G0W0@r2SCAN + r2SCAN relaxation energies predicts that Pd_{Zr} in ordered Hf0.5Zr0.5O2 (P-1, #2) (ordered alloy) (remark: less sure for a partly filled d or f shell; an unsure finite-size correction; the host's gap may be too narrow; not converged with the cell's size; not checked against measurements) has an ε(3-/4-) − Ev of 4.90 eV.

DD-RSH-CAM predicts that Sn_{Se} in orthorhombic diantimony triselenide (Pnma, #62) (4c Wyckoff site, 3 Sb neighbors, mean distance 2.87 Å) has an ε(4+/0) − Ev of 0.59 eV and an Ec − ε(4+/0) of 0.78 eV.

HSE06 gives Rh_{Y} in YAG (yttrium aluminium garnet) (remark: less sure for a partly filled d or f shell; the host's gap may be too narrow) an ε(2+/1+) − Ev of 0.53 eV, an Ec − ε(2+/1+) of 5.75 eV, an ε(1+/0) − Ev of 1.80 eV, a donor ionization energy (1+/0) of 4.48 eV, an acceptor ionization energy (0/1-) of 2.84 eV and an Ec − ε(0/1-) of 3.44 eV.

r2SCAN with HSE06 band edges gives Fe_{Zr} in orthorhombic perovskite lead(II) zirconate (Pbam, #55) (remark: less sure for a partly filled d or f shell; a charge may not be stable; the host's gap is unsure; this method missed its lab check) an ε(1+/0) − Ev of 0.68 eV, a donor ionization energy (1+/0) of 3.18 eV, an acceptor ionization energy (0/1-) of 0.84 eV, an Ec − ε(0/1-) of 3.01 eV, an ε(2-/3-) − Ev of 3.65 eV and an Ec − ε(2-/3-) of 0.21 eV.

DD-RSH-CAM + a hydrogenic model with r2SCAN's band mass gives Cu_{i} in B1 lead monoselenide (remark: a lower state may be missing; spin-orbit coupling matters here, and is left out; less sure for a partly filled d or f shell; this method missed its lab check) an ε(1+/0) − Ev of 0.54 eV and a donor ionization energy (1+/0) of 0.00 eV.

G0W0@r2SCAN + r2SCAN relaxation energies gives Nb_{Si} in hafnon (hafnium(IV) silicate) (remark: less sure for a partly filled d or f shell; an unsure finite-size correction; the carriers may be the host's own; a charge may not be stable; the host's gap may be too narrow; not converged with the cell's size; not checked against measurements) an ε(4-/5-) − Ev of 7.44 eV.

DD-RSH-CAM predicts that Gd_{Sn} in dizinc stannate (P4_122, #91) (remark: a charge may not be stable; the carriers may be the host's own; the host's gap may be too wide; this method missed its lab check; 4f levels left out) has an ε(1+/0) − Ev of 1.85 eV and a donor ionization energy (1+/0) of 2.93 eV.

HSE06 gives La_{Ca} in alpha-calcium difluoride (total magnetic moment 1 μB for q = 0 and 0 μB for q = -1, metastable configuration at q = 0) an acceptor ionization energy (0/1-) of 8.47 eV and an Ec − ε(0/1-) of 0.97 eV.

r2SCAN+rVV10 + spin-orbit coupling predicts that W substituting for Hf next to a S vacancy in free-standing monolayer 1T-HfS2 (remark: an unsure charge correction; such values missed their lab check) has an ε(1-/2-) − Ev of 2.15 eV, an Ec − ε(1-/2-) of -0.59 eV and an ε(-1/-2) vs. vacuum of -4.49 eV.

DD-RSH-CAM gives Li on As's site in monoclinic As2Se3 (P21/c) (on the 4e site with 3 Se neighbours at a mean 2.42 Å) an ε(2+/0) − Ev of 0.61 eV, an Ec − ε(2+/0) of 1.55 eV, an ε(0/2-) − Ev of 1.29 eV and an Ec − ε(0/2-) of 0.87 eV.

DD-RSH-CAM predicts that Rh_{Al} in YAl3N4 (Cm, #8) (ordered-alloy cell, site 2a, N coordination number 4, mean interatomic distance to these N atoms 1.95 Å) (remark: less sure for a partly filled d or f shell) has an ε(1-/2-) − Ev of 3.58 eV and an Ec − ε(1-/2-) of 0.68 eV.

dielectric-dependent range-separated hybrid r2SCAN gives Fe_Zr in free-standing monolayer 1T-ZrS2 (remark: the defect holds the carrier little better than the perfect sheet does; such values missed their lab check) an ε(2+/1+) − Ev of 0.15 eV, an Ec − ε(2+/1+) of 2.70 eV and an ε(+2/+1) vs. vacuum of -7.35 eV.

HSE06 gives the Ti_{Al}–O_{N} center in wurtzite aluminium nitride (P6_3mc, #186) (ground-state structure at each charge state q) (remark: not checked against measurements) an ε(1+/0) − Ev of 4.04 eV, a pressure coefficient of the (+1/0) transition level relative to the valence band maximum of 12 meV/GPa and a d[EC − ε(+1/0)]/dP of 31 meV/GPa.

HSE06 predicts that C on Si's site next to a vacancy of O in α-quartz SiO2 (P3221) (net spin 0 μB at charge 0 and 1 μB at charge -1, in a metastable form at charge -1) has an acceptor ionization energy (0/1-) of 7.32 eV and an Ec − ε(0/1-) of 0.50 eV.

r2SCAN with HSE06 band edges gives interstitial Si in cubic Sc2O3 (Ia-3) (remark: a lower state may be missing; a charge may not be stable; the host's gap may be too narrow; the carriers probably lie mostly on the host's atoms) an ε(2+/1+) − Ev of 4.41 eV and an Ec − ε(2+/1+) of 1.28 eV.

r2SCAN with HSE06 band edges gives C_{Al} in ordered AlSb0.125As0.875 (F-43m, #216) (ordered alloy, 16e Wyckoff site, mixed As3Sb1 coordination shell, average bond length 2.49 Å) (remark: this method missed its lab check) an ε(1+/0) − Ev of 1.15 eV and a donor ionization energy (1+/0) of 0.50 eV.

r2SCAN with HSE06 band edges predicts that Ti_{Ga} in ordered Ga0.75Al0.25P (P-43m, #215) (ordered alloy) (remark: less sure for a partly filled d or f shell; this method missed its lab check) has an ε(1+/0) − Ev of 0.93 eV, a donor ionization energy (1+/0) of 1.36 eV, an acceptor ionization energy (0/1-) of 1.75 eV and an Ec − ε(0/1-) of 0.54 eV.

DD-r2SCAN predicts that F on O's site in cubic Y2O3 (Ia-3) (net spin 1 μB at charge 0 and 0 μB at charge -1, in a metastable form at charge -1) (remark: the host itself traps this carrier about as well) has an acceptor ionization energy (0/1-) of 6.38 eV and an Ec − ε(0/1-) of 0.44 eV.

HSE06 predicts that Zn_{Nb} in B-diniobium pentoxide (remark: the host's gap is unsure) has an ε(0/3-) − Ev of 1.64 eV and an Ec − ε(0/3-) of 2.44 eV.

DD-r2SCAN predicts that N_{B} in cubic boron nitride (total spin moment of 0 μB in the +2 charge state and 1 μB in the +1 charge state) has an ε(2+/1+) − Ev of 1.73 eV and an Ec − ε(2+/1+) of 4.95 eV.

DD-RSH-CAM predicts that Mn on Si's site in ZrSiO4 (I41/amd) (remark: less sure for a partly filled d or f shell; this method missed its lab check) has an ε(1+/0) − Ev of 1.76 eV, a donor ionization energy (1+/0) of 6.23 eV, an acceptor ionization energy (0/1-) of 3.00 eV, an Ec − ε(0/1-) of 5.00 eV, an ε(1-/2-) − Ev of 4.70 eV and an Ec − ε(1-/2-) of 3.30 eV.

HSE06 predicts that Cr_{C} in carbon (Fd-3m, #227) (ground-state structure at each charge state q) has an acceptor ionization energy (0/1-) of 4.11 eV, a pressure coefficient of the (0/-1) transition level relative to the valence band maximum of 2 meV/GPa and a d[EC − ε(0/-1)]/dP of 4 meV/GPa.

DD-r2SCAN predicts that the Mg_{Al}–Mg_{Al} center in α-aluminum(III) oxide (ground-state structure at each charge state q) (remark: the spin is unsure; not checked against measurements) has an ε(1+/0) − Ev of 1.11 eV, a pressure coefficient of the (+1/0) transition level relative to the valence band maximum of -10 meV/GPa and a d[EC − ε(+1/0)]/dP of 60 meV/GPa.

r²SCAN gives Tc_{Ti} in rutile titanium(IV) oxide (total spin moment of 0 μB in the +3 charge state and 1 μB in the +2 charge state) (remark: depends on the cell's size; this method missed its lab check) an ε(3+/2+) − Ev of 0.66 eV and an Ec − ε(3+/2+) of 1.56 eV.